Relaxed structures from a DFT study of the reaction AlCl3(g) + H* → AlCl2* + HCl(g) (exchange with a surface group; the molecule's Cl atom bonds to the surface group's H atom, and the rest of the molecule stays on the surface) at a surface N adatom on H-covered InN(0001)-2×2 with N adatoms

They can include metastable forms and reference structures, such as a clean host or a free molecule. Learned potentials proposed many of the starting structures, and made any amorphous part.

A slab (AlB3Cl3F9H15In48N51), relaxed in r2SCAN+rVV10 with the first 45 atoms held:
130
Lattice="12.2549 0 0 -6.1275 10.6131 0 0 0 30" pbc="T T F"
F 3.507 1.156 6
F 9.5 2.459 6
F -0.753 3.46 6
F -2.62 4.693 6
F 3.373 5.997 6
F 5.375 6.998 6
F 3.507 8.231 6
F -2.754 9.535 6
F -0.753 10.536 6
B 4.085 0 6.457
B -2.042 3.538 6.457
B 4.085 7.075 6.457
H 10.213 0 6.987
H 1.021 1.769 6.987
H 7.149 1.769 6.987
H 4.085 3.538 6.987
H 1.021 5.307 6.987
H 7.149 5.307 6.987
H -2.043 7.075 6.987
H -5.106 8.844 6.987
H 1.021 8.844 6.987
N 4.085 0 7.997
N 10.213 0 7.997
N 1.021 1.769 7.997
N 7.149 1.769 7.997
N -2.042 3.538 7.997
N 4.085 3.538 7.997
N 1.021 5.307 7.997
N 7.149 5.307 7.997
N -2.043 7.075 7.997
N 4.085 7.075 7.997
N -5.106 8.844 7.997
N 1.021 8.844 7.997
In 2.042 0 8.685
In 8.17 0 8.685
In -1.021 1.769 8.685
In 5.106 1.769 8.685
In 2.042 3.538 8.685
In 8.17 3.538 8.685
In -1.021 5.307 8.685
In 5.106 5.307 8.685
In -4.085 7.075 8.685
In 2.042 7.075 8.685
In -1.021 8.844 8.685
In 5.106 8.844 8.685
N 8.175 0.002 10.831
N 5.105 1.787 10.84
N 11.232 1.766 10.842
N 8.162 3.531 10.843
N 2.056 3.559 10.841
N -1.008 5.314 10.836
N -4.085 7.081 10.832
N -1.023 8.83 10.842
N 5.104 8.843 10.839
N -4.089 10.61 10.842
N 5.083 5.297 10.855
N 2.047 7.052 10.851
In 4.095 0.006 11.523
In 1.028 1.783 11.516
In -2.039 3.552 11.531
In 7.133 5.305 11.515
In 1.029 8.829 11.516
In 7.137 1.765 11.552
In 4.088 3.528 11.606
In 1.009 5.306 11.597
In -2.039 7.059 11.557
In 4.088 7.084 11.578
In 7.137 8.849 11.551
In 4.095 10.606 11.552
N 1.038 1.802 13.645
N 7.119 5.308 13.646
N 1.038 8.816 13.644
N 4.11 0.006 13.683
N 7.136 1.75 13.704
N -2.044 3.569 13.691
N -2.048 7.047 13.708
N 7.134 8.862 13.703
N 4.108 10.61 13.704
N 4.098 3.504 13.792
N 0.979 5.306 13.768
N 4.103 7.111 13.771
In 2.05 0.035 14.34
In -0.997 1.794 14.344
In 8.15 3.551 14.343
In -0.998 8.827 14.34
In 2.02 3.536 14.446
In 5.121 5.311 14.42
In 2.028 7.079 14.434
In 8.144 7.063 14.351
In 2.046 10.578 14.353
In 5.135 1.715 14.502
In -1.064 5.305 14.536
In 5.134 8.893 14.505
N 2.052 0.091 16.45
N -0.947 1.825 16.456
N 8.088 3.577 16.455
N 8.08 7.037 16.461
N -0.949 8.795 16.451
N 2.049 10.522 16.463
N 2.032 3.547 16.599
N 5.099 5.309 16.597
N 2.036 7.064 16.585
N 5.168 1.665 16.783
N -1.14 5.31 16.788
N 5.166 8.95 16.783
In 4.087 3.503 17.148
In 4.084 7.112 17.163
In 10.159 0.185 17.276
In 7.333 1.729 17.276
In 10.091 3.412 17.281
In 7.152 5.305 17.349
In -2.168 7.207 17.27
In 1.02 8.834 17.343
In -4.924 8.891 17.275
In -2.098 10.433 17.274
In 1.021 1.772 17.352
In 0.987 5.304 17.378
N 9.193 1.777 18.521
N -3.062 8.843 18.519
H 0.929 1.538 19.076
H 7.294 5.293 19.086
H 0.917 9.01 19.077
N 1.219 5.279 19.435
H 9.195 1.775 19.54
H -3.063 8.846 19.537
Cl 4.04 3.577 19.726
Cl 4.112 7.021 19.731
H 0.407 5.643 19.923
Al 2.722 5.31 20.359
Cl 2.753 5.359 22.457

A slab (AlB3Cl3F9H15In48N51), relaxed in r2SCAN+rVV10 with the first 45 atoms held:
130
Lattice="12.2549 0 0 -6.1275 10.6131 0 0 0 30" pbc="T T F"
F 3.507 1.156 6
F 9.5 2.459 6
F -0.753 3.46 6
F -2.62 4.693 6
F 3.373 5.997 6
F 5.375 6.998 6
F 3.507 8.231 6
F -2.754 9.535 6
F -0.753 10.536 6
B 4.085 0 6.457
B -2.042 3.538 6.457
B 4.085 7.075 6.457
H 10.213 0 6.987
H 1.021 1.769 6.987
H 7.149 1.769 6.987
H 4.085 3.538 6.987
H 1.021 5.307 6.987
H 7.149 5.307 6.987
H -2.043 7.075 6.987
H -5.106 8.844 6.987
H 1.021 8.844 6.987
N 4.085 0 7.997
N 10.213 0 7.997
N 1.021 1.769 7.997
N 7.149 1.769 7.997
N -2.042 3.538 7.997
N 4.085 3.538 7.997
N 1.021 5.307 7.997
N 7.149 5.307 7.997
N -2.043 7.075 7.997
N 4.085 7.075 7.997
N -5.106 8.844 7.997
N 1.021 8.844 7.997
In 2.042 0 8.685
In 8.17 0 8.685
In -1.021 1.769 8.685
In 5.106 1.769 8.685
In 2.042 3.538 8.685
In 8.17 3.538 8.685
In -1.021 5.307 8.685
In 5.106 5.307 8.685
In -4.085 7.075 8.685
In 2.042 7.075 8.685
In -1.021 8.844 8.685
In 5.106 8.844 8.685
N 8.185 0.011 10.826
N 5.101 1.785 10.842
N 11.233 1.765 10.848
N 8.167 3.537 10.846
N 2.061 3.551 10.841
N -1.012 5.314 10.833
N 5.09 5.29 10.848
N -4.087 7.084 10.838
N -1.038 8.83 10.839
N 5.111 8.847 10.833
N -4.098 10.605 10.845
N 2.046 7.054 10.853
In 4.084 0.008 11.526
In 1.029 1.78 11.526
In 7.137 1.769 11.543
In -2.034 3.552 11.541
In 7.133 5.308 11.526
In 1.019 8.843 11.486
In 4.093 3.531 11.614
In 1.006 5.297 11.579
In -2.042 7.054 11.564
In 4.102 7.082 11.554
In 7.131 8.847 11.574
In 4.103 10.601 11.562
N 1.016 8.853 13.604
N 4.087 0.008 13.688
N 1.04 1.801 13.659
N 7.135 1.759 13.692
N -2.027 3.574 13.706
N 0.983 5.292 13.747
N 7.116 5.312 13.658
N -2.043 7.032 13.722
N 4.124 7.104 13.728
N 7.113 8.854 13.732
N 4.119 10.591 13.718
N 4.11 3.514 13.804
In 8.157 3.555 14.334
In 2.039 7.101 14.308
In -1.008 8.83 14.327
In 2.048 10.59 14.333
In 2.03 0.026 14.365
In -0.998 1.784 14.354
In 2.033 3.537 14.441
In 8.146 7.062 14.369
In 5.137 1.71 14.493
In 5.12 5.33 14.456
In -1.036 5.305 14.561
In 5.108 8.857 14.567
N 8.12 3.58 16.44
N 2.015 7.145 16.399
N -0.987 8.812 16.44
N 2.046 10.558 16.443
N 2.006 0.076 16.484
N -0.95 1.809 16.468
N 8.098 7.033 16.481
N 2.061 3.552 16.612
N 5.106 5.325 16.64
N 5.171 1.647 16.769
N -1.045 5.313 16.878
N 5.106 8.878 16.86
In 4.127 3.494 17.141
In 1.009 8.857 17.233
In 10.153 0.163 17.29
In 7.341 1.75 17.268
In 10.107 3.41 17.296
In 1.141 5.386 17.301
In -2.157 7.208 17.298
In -4.962 8.857 17.318
In -2.13 10.434 17.278
In 1.014 1.782 17.353
In 7.17 5.298 17.361
In 3.957 7.031 17.359
N 9.194 1.77 18.527
N -3.071 8.84 18.538
N 2.509 6.037 18.923
H 7.573 5.141 19.05
H 1.014 8.818 18.996
H 0.96 1.74 19.099
H 2.022 6.878 19.252
H 9.183 1.772 19.546
H -3.067 8.844 19.557
Cl 4.392 3.506 19.738
Cl 5.251 6.976 20.024
Al 3.605 5.529 20.283
Cl 2.934 5.439 22.269

A slab (AlB3Cl3F9H15In48N51), relaxed in r2SCAN+rVV10 with the first 45 atoms held:
130
Lattice="12.2549 0 0 -6.1275 10.6131 0 0 0 30" pbc="T T F"
F 3.507 1.156 6
F 9.5 2.459 6
F -0.753 3.46 6
F -2.62 4.693 6
F 3.373 5.997 6
F 5.375 6.998 6
F 3.507 8.231 6
F -2.754 9.535 6
F -0.753 10.536 6
B 4.085 0 6.457
B -2.042 3.538 6.457
B 4.085 7.075 6.457
H 10.213 0 6.987
H 1.021 1.769 6.987
H 7.149 1.769 6.987
H 4.085 3.538 6.987
H 1.021 5.307 6.987
H 7.149 5.307 6.987
H -2.043 7.075 6.987
H -5.106 8.844 6.987
H 1.021 8.844 6.987
N 4.085 0 7.997
N 10.213 0 7.997
N 1.021 1.769 7.997
N 7.149 1.769 7.997
N -2.042 3.538 7.997
N 4.085 3.538 7.997
N 1.021 5.307 7.997
N 7.149 5.307 7.997
N -2.043 7.075 7.997
N 4.085 7.075 7.997
N -5.106 8.844 7.997
N 1.021 8.844 7.997
In 2.042 0 8.685
In 8.17 0 8.685
In -1.021 1.769 8.685
In 5.106 1.769 8.685
In 2.042 3.538 8.685
In 8.17 3.538 8.685
In -1.021 5.307 8.685
In 5.106 5.307 8.685
In -4.085 7.075 8.685
In 2.042 7.075 8.685
In -1.021 8.844 8.685
In 5.106 8.844 8.685
N 8.185 0.014 10.829
N 5.107 1.788 10.842
N 11.231 1.766 10.849
N 8.168 3.537 10.845
N 2.059 3.55 10.837
N -1.013 5.311 10.833
N -4.087 7.081 10.837
N -1.035 8.828 10.837
N 5.108 8.847 10.833
N -4.097 10.606 10.846
N 5.088 5.288 10.852
N 2.044 7.053 10.852
In 4.09 0.008 11.517
In 1.026 1.782 11.525
In -2.037 3.553 11.548
In 7.134 5.305 11.526
In 1.022 8.844 11.485
In 7.141 1.774 11.552
In 4.086 3.528 11.614
In 1.005 5.294 11.58
In -2.041 7.054 11.562
In 4.1 7.082 11.554
In 7.13 8.844 11.567
In 4.103 10.602 11.565
N 1.021 8.856 13.604
N 4.101 0.01 13.674
N 1.037 1.803 13.657
N 7.144 1.77 13.705
N -2.032 3.577 13.715
N 0.98 5.288 13.745
N 7.116 5.309 13.66
N -2.042 7.035 13.717
N 4.118 7.105 13.73
N 7.113 8.849 13.724
N 4.122 10.591 13.723
N 4.092 3.503 13.804
In 2.041 0.024 14.335
In 2.029 7.096 14.308
In -1.005 8.832 14.323
In 2.051 10.592 14.337
In -0.998 1.787 14.36
In 8.161 3.565 14.365
In 5.111 5.318 14.432
In 8.148 7.061 14.364
In 5.139 1.711 14.492
In 2.017 3.535 14.465
In -1.036 5.31 14.567
In 5.112 8.855 14.562
N 2.036 0.069 16.44
N 2.001 7.137 16.399
N -0.975 8.816 16.435
N 2.056 10.566 16.449
N -0.947 1.812 16.473
N 8.128 3.61 16.484
N 8.102 7.033 16.476
N 2.03 3.548 16.645
N 5.086 5.3 16.605
N 5.183 1.653 16.769
N -1.048 5.326 16.859
N 5.116 8.869 16.879
In 4.106 3.482 17.141
In 1.015 8.861 17.234
In 10.161 0.168 17.299
In 7.352 1.758 17.277
In 10.134 3.422 17.319
In 3.961 7.013 17.302
In -2.148 7.212 17.289
In -4.938 8.875 17.296
In -2.117 10.44 17.268
In 1.018 1.747 17.36
In 7.141 5.32 17.353
In 1.127 5.398 17.357
N 9.205 1.776 18.538
N -3.058 8.847 18.527
N 2.711 6.151 18.922
H 0.947 1.317 19.049
H 1.035 8.83 18.996
H 7.192 5.342 19.1
H 2.227 6.993 19.253
H -3.054 8.858 19.546
H 9.201 1.776 19.557
Cl 3.963 3.255 19.737
Cl 0.526 4.245 20.02
Al 2.602 4.946 20.282
Cl 3.01 5.478 22.269

A slab (AlB3Cl2F9H14In48N51), relaxed in r2SCAN+rVV10 with the first 45 atoms held:
128
Lattice="12.2549 0 0 -6.1275 10.6131 0 0 0 30" pbc="T T F"
F 3.507 1.156 6
F 9.5 2.459 6
F -0.753 3.46 6
F -2.62 4.693 6
F 3.373 5.997 6
F 5.375 6.998 6
F 3.507 8.231 6
F -2.754 9.535 6
F -0.753 10.536 6
B 4.085 0 6.457
B -2.042 3.538 6.457
B 4.085 7.075 6.457
H 10.213 0 6.987
H 1.021 1.769 6.987
H 7.149 1.769 6.987
H 4.085 3.538 6.987
H 1.021 5.307 6.987
H 7.149 5.307 6.987
H -2.043 7.075 6.987
H -5.106 8.844 6.987
H 1.021 8.844 6.987
N 4.085 0 7.997
N 10.213 0 7.997
N 1.021 1.769 7.997
N 7.149 1.769 7.997
N -2.042 3.538 7.997
N 4.085 3.538 7.997
N 1.021 5.307 7.997
N 7.149 5.307 7.997
N -2.043 7.075 7.997
N 4.085 7.075 7.997
N -5.106 8.844 7.997
N 1.021 8.844 7.997
In 2.042 0 8.685
In 8.17 0 8.685
In -1.021 1.769 8.685
In 5.106 1.769 8.685
In 2.042 3.538 8.685
In 8.17 3.538 8.685
In -1.021 5.307 8.685
In 5.106 5.307 8.685
In -4.085 7.075 8.685
In 2.042 7.075 8.685
In -1.021 8.844 8.685
In 5.106 8.844 8.685
N 8.178 0.013 10.836
N 5.109 1.776 10.835
N 11.224 1.759 10.845
N 8.167 3.522 10.845
N 2.05 3.55 10.837
N -1.018 5.314 10.835
N 5.094 5.298 10.848
N -4.078 7.089 10.835
N 2.041 7.061 10.848
N -1.032 8.837 10.845
N 5.11 8.852 10.835
N -4.086 10.598 10.847
In 4.093 0.013 11.55
In 1.021 1.767 11.507
In -2.035 3.549 11.543
In 7.149 5.306 11.505
In 4.093 7.089 11.549
In 1.02 8.844 11.505
In 7.13 1.769 11.573
In 4.094 3.522 11.576
In 1.003 5.306 11.574
In -2.034 7.063 11.571
In 7.131 8.845 11.574
In 4.094 10.599 11.573
N 1.024 1.77 13.632
N 7.153 5.31 13.629
N 1.023 8.849 13.63
N 4.106 0.033 13.722
N 7.111 1.768 13.734
N 4.103 3.506 13.741
N -2.025 3.567 13.711
N 0.983 5.305 13.737
N -2.026 7.05 13.73
N 4.107 7.11 13.722
N 7.113 8.845 13.735
N 4.104 10.583 13.735
In 2.034 7.097 14.349
In 2.037 0.019 14.359
In -0.999 1.774 14.357
In 2.031 3.518 14.364
In 8.163 3.556 14.355
In 5.133 5.31 14.351
In 8.16 7.058 14.365
In -0.998 8.847 14.361
In 2.033 10.597 14.363
In 5.107 1.764 14.571
In -1.035 5.305 14.556
In 5.108 8.847 14.567
N 2.019 0.046 16.475
N -0.96 1.772 16.475
N 2.012 3.486 16.486
N 8.147 3.587 16.47
N 5.173 5.309 16.473
N 8.146 7.028 16.479
N 2.014 7.129 16.47
N -0.957 8.847 16.481
N 2.017 10.571 16.477
N 5.106 1.773 16.903
N -1.034 5.307 16.854
N 5.109 8.847 16.899
In 10.132 0.148 17.304
In 1.022 1.761 17.31
In 7.318 1.776 17.304
In 10.136 3.4 17.303
In 4.005 3.691 17.277
In 1.159 5.311 17.258
In 7.161 5.306 17.309
In 4.007 6.934 17.269
In -2.117 7.216 17.306
In -4.936 8.842 17.306
In 1.028 8.851 17.306
In -2.122 10.47 17.309
N 9.196 1.774 18.549
N 3.073 5.32 18.566
N -3.057 8.842 18.552
H 1.054 1.785 19.068
H 7.148 5.299 19.063
H 1.108 8.823 19.063
H 9.199 1.779 19.568
H -3.054 8.835 19.571
Al 2.472 5.43 20.209
Cl 0.338 5.456 20.345
Cl 3.487 5.572 22.024
